According to r2SCAN+U, Ba3Fe2TiO9 (P-3m1) has a valence-band effective DOS at 300 K of 6.8e+19 per cm³, a splitting between the top valence band and the next same-spin band of 0.03 eV and a magnitude of the VBM offset between spin channels of 0.23 eV. According to r2SCAN, Al3 Si1 Sr2 (Pmm2, orthorhombic) has an elastic constant C44 of 30.9 GPa, an elastic constant C55 of 50.9 GPa and an elastic constant C66 of 31.5 GPa. At the r2SCAN+rVV10 level, Br4 Cs2 F2 Nb1 (C2/m, monoclinic) shows a fluorine 2p occupation number per atom of 5.5 and a DOS-weighted average of E − E_VBM over occupied F 2p states of -5.92 eV. At the r2SCAN level, Ga3 Mg2 Zn3 (Pmmm, orthorhombic) shows an elastic constant C44 of 21.3 GPa, an elastic constant C55 of 14.9 GPa and an elastic constant C66 of 16.7 GPa. At the r2SCAN + SOC level, ordered K₁.₅Na₀.₅ZrO₃ (C2/m, monoclinic) shows a r2SCAN band gap with spin-orbit coupling of 4.81 eV. At the r2SCAN+U level, F6 O2 V3 (P-1, triclinic) shows a hole effective mass at 7° from [1−10] of 4.6 m₀, a hole effective mass at 7° from [110] of 9.0 m₀ and a hole mass 8° off the ab-plane normal of 22 m₀. At the r2SCAN level, Ni4 Pt4 W1 (I4/mmm, tetragonal) shows a C_abs/V of a small sphere in water (400–700 nm) of 9.0 μm²/μm³ and a C_abs/V of a small sphere in water (700–1350 nm) of 2.7 μm²/μm³. At the r2SCAN level, Cu1 Ir1 Zr4 (Cmmm, orthorhombic) shows an elastic constant C44 of 66.8 GPa, an elastic constant C55 of 63.0 GPa and an elastic constant C66 of 73.1 GPa. At the r2SCAN level, Ca2Pd3CuGa4 (P-4m2) shows a cell volume per atom of 19 Å3/atom. According to r2SCAN+rVV10 shifted to the HSE06 gap, C12H12Br2CdN2 (C2/c) has an index of refraction at 589 nm for light polarized 27° from the c-axis of 1.67, a refractive index for 589 nm light polarised parallel to the b-axis of 1.91 and a refractive index n at 40° from [100] (λ = 589 nm) of 2.16. According to r2SCAN, NbVWMo (F-43m) has a modulus of rigidity of 67.1 GPa, a Young's modulus of 184 GPa, a Poisson's ratio ν of 0.37, a ρ_calc of 11.3 g/cc, an incompressibility K of 238 GPa and an A^U of 0.92. At the r2SCAN level, La2MgCu3Ge4 (P-4m2) shows a R(450 nm) of 51 %, a R(550 nm) of 51 %, a R(633 nm) of 52 % and a R(650 nm) of 53 %.